DFT results

Compound  Space group  Case  Method  Remark  Result
SiCl3CH3/TaSi2(10-12) (Si-terminated)  -  -  r²SCAN+rVV10//rev-vdW-DF2  the same calculation in rev-vdW-DF2 missed its lab check on binding energies  harmonic free energy of adsorption at 10 Pa and 200 °C 0.78 eV; harmonic free energy of adsorption at 10 Pa and 300 °C 1.01 eV; harmonic free energy of adsorption at 10 Pa and 400 °C 1.25 eV
trigonal Al3Ni2  P-3m1  point defect H_i, lowest-energy site, H coordinated by 1 Ni and 1 Al  DFT-r2SCAN  -  H Bader charge -0.69 e; H Bader volume 6.2 Å³
gas-phase dissociation AlMe2(OtBu)⁺ → AlMe2 + OtBu⁺ (rearranged)  -  -  ωB97M-V//ωB97X-D3(BJ)  not checked against measurements  dissociation energy at 0 K 2.08 eV
hydrogen interstitial near the interface between orthorhombic HfO2(100) and amorphous SiO2  -  0.8 Å into the amorphous SiO2 from interface 2, bonded to 1 O at charge +1, bonded to 2 Hf at charge -1, Fermi level at the VBM of orthorhombic HfO2, against H2 molecules  DFT-HSE06  one site in one model; its depth differs with its charge; not checked against measurements  E^f (q = -1) 5.46 eV